Simulation summary

| formula | system | method | remark | core-level Hf 4f7/2 binding energy (from the vacuum level of the adsorbate-free surface, calibrated to one measured line) [eV] |
|---|---|---|---|---|
| fluorinated m-HfO₂(1̄11) slab with 18.3 F atoms per nm² of surface | surface Hf atom (bonded to 3 F and 4 O, and to O of the adsorbate; 2.7 Å below the adsorbate-free surface's top heavy atom) beside adsorbed atomic O, surface coverage 0.76 nm⁻² | HSE06 ΔSCF on r2SCAN+rVV10 geometries | its lab check passed, but had no case like this; the surface is metastable, as it has a lower form; its calibration, in a metal, may not carry over; a bond of the surface opens; less sure for a transition metal in a compound | 24.76 |